DFT results

HfZrO₄ (Pc), under biaxial strain of +1.5% in the (100) plane
functional: HSE06@PBE
calculated band gap: 5.97 eV

LaYAu₂Bi₄ (P4mm), +2% [100] uniaxial strain
functional: PET-OMat-S (machine-learned potential)
volume: 27.8 Å³/atom

Bi2FeAlO6 (R-3), +1% biaxial strain in the (0001) plane
functional: DFT (PBE)
net moment: 0.50 μB/atom

Co₃Pd₂Ni₃ (Pm), under biaxial strain of -1% in the (001) plane
functional: MACE-MPA-0 (machine-learned potential)
energy relative to the unstrained cell: 3.003 meV/atom
mean in-plane stress, positive in tension: -4.048 GPa

Ge
functional: DFT (r2SCAN)
Vickers hardness (empirical estimate): 8.304 GPa
longitudinal speed of sound in a polycrystal: 5.260 km/s
transverse speed of sound in a polycrystal: 3.231 km/s
elastic Debye temperature: 373.9 K
measured: Vickers hardness 780 kgf/mm² (diamond), longitudinal speed of sound 5.41 km/s, transverse speed of sound 3.2 km/s (cubic), Debye temperature 374 K

LiCdH₂ (P4/mmm), at 10 GPa
functional: DFT (r2SCAN)
volume: 10.1 Å³/atom

orthorhombic NiGe (Pnma), -1.5% [001] uniaxial strain
functional: DFT (LDA)
density of states within about 0.2 eV of the Fermi level: 0.276 states/eV per atom
energy relative to the unstrained cell: 1.119 meV/atom
uniaxial stress, positive in tension: -1.839 GPa

wurtzite MgO (P6₃mc), [112̄0]–[11̄00] shear strain: +1.5%
functional: DFT (PBE)
energy relative to the unstrained cell: 0.433 meV/atom
shear stress: 0.699 GPa